RuAl (110) surface, bare before adsorption, with 8.0 × 10¹⁴ H atoms/cm² adsorbed (1.00 nm² slab cell) was studied in r²SCAN+rVV10 (remark: from a provisional projection; r2SCAN+rVV10's magnetism here may be an artefact), where its mean H-Ru ICOHP (added H bonded to 1 Al and 2 Ru) equals -1.77 eV, its mean H-Ru bond order ICOBI (added H bonded to 1 Al and 2 Ru) equals 0.25, its mean H-Al ICOHP (added H bonded to 1 Al and 2 Ru) equals -2.10 eV and its mean H-Al bond order ICOBI (added H bonded to 1 Al and 2 Ru) equals 0.27.